Simulation summary

[DFT (PBEsol)] Ag4Au5Cu (P2/m): calculated band gap = 0.00 eV
[DFT (r2SCAN)] InZrSc2(100) surface (I4/mmm), 10.9 Å film: calculated band gap = 0.00 eV
[DFT (PBEsol)] Zn2CuRh3(010) surface (Cmmm), 18.9 Å film: calculated band gap = 0.00 eV
[hybrid DFT (HSE06)] HgCd2Mg2SSe4 (Pm): calculated band gap = 1.59 eV